Calculated properties

Within HSE12s, a (001) slab of tetragonal O1 Sc2 in I4₁/amd (slab thickness = 12.0 Å) is found to have a density of states within about 0.2 eV of the Fermi level of 0.469 states/eV per atom.
A (100) slab of tetragonal Ge3 Nb4 V1 in I4/mcm (slab thickness = 10.0 Å) was studied in r²SCAN, where its density of states within about 0.2 eV of the Fermi level equals 0.772 states/eV per atom.
Within PBEsol, a (100) slab of orthorhombic Bi4 Sb1 Y5 in Immm (slab thickness = 6.6 Å) is found to have a density of states within about 0.2 eV of the Fermi level of 0.509 states/eV per atom.
Cr substituting for Ge (site 2 of 2) in Ge3N4 in P31c (1 in 12) was studied in r²SCAN (remark: doubtful: two programs disagree under PBEsol), where its largest spin moment on one atom equals 1.633 μB.
The (010) surface of MgSc6Cu5 in Cmmm (20.8 Å film) was studied in PBEsol, where its surface energy equals 1.36 J/m².
A (10-10) slab of trigonal Hf1 Ru3 Zr2 in P-3m1 (slab thickness = 7.9 Å) was studied in r²SCAN, where its work function equals 3.53 eV.
Within PBEsol, a (10-11) slab of trigonal Co1 O6 Pt2 in P-31m (slab thickness = 12.0 Å) (remark: doubtful) is found to have a work function of 6.40 eV.
Within r2SCAN+D4, Ga substituting for Zn (next to 4 S) in Mg2Zn2S3Se in R3m (1 in 8) is found to have a substitution energy of 1.69 eV.